{"formula": "SbSc₅Te₄", "sg": "I4/m, #87", "case": "(310) facet", "xc": "r²SCAN", "E_vac − EF [eV]": 3.20}
{"formula": "Sc₃SiTe₂", "sg": "R3̄m, #166", "xc": "r²SCAN", "bulk modulus B0 [GPa]": 70}
{"formula": "SrBi4Te7", "sg": "P-3m1", "xc": "the study of doping limits (r2SCAN+rVV10, against HSE06's band edges)", "n-type doping limit below the conduction band minimum [eV]": 0.338, "p-type doping limit above the VBM [eV]": 0.47}
{"formula": "Hf2CuGe4", "sg": "Cmcm", "case": "(041) surface", "xc": "r²SCAN", "surface energy σ [J m⁻²]": 1.44}
{"formula": "OZr₃", "sg": "R3̄c, #167", "case": "(011̄2) facet", "xc": "r²SCAN", "E_vac − EF [eV]": 3.56}
{"formula": "Pb₂Pt", "sg": "I4/mcm, #140", "xc": "PBEsol", "E_form [eV per atom]": -0.14}
{"formula": "Pd₄SbSi", "sg": "Pnma, #62", "xc": "r²SCAN", "E_form [eV per atom]": -0.52}
{"formula": "gadolinium orthosilicate", "sg": "P2₁/c, #14", "case": "(100) facet", "xc": "r²SCAN", "ionization potential (IP) [eV]": 5.57}
{"formula": "Sr8Y3Cu8BeNb4O32", "sg": "P1", "xc": "r2SCAN+U", "remark": "the magnetic order is undecided", "largest local moment [μ_B]": 0.61, "magnetization [T]": 0.02, "energy change from FM to the most stable non-FM ordering [meV per magnetic atom]": -71}
{"formula": "O₂Sc₂Te", "sg": "I4/mmm, #139", "xc": "r²SCAN", "cell volume per atom [A^3/atom]": 16.2}
{"formula": "Hf4Mn2In5", "sg": "Pbam", "xc": "r²SCAN", "cell volume per atom [A^3/atom]": 20.5}
{"formula": "O₃Tl₂V", "sg": "Cmc2₁, #36", "case": "element: O", "xc": "r2SCAN+U", "O vacancy formation energy E_vac at the surface [eV]": 4.20}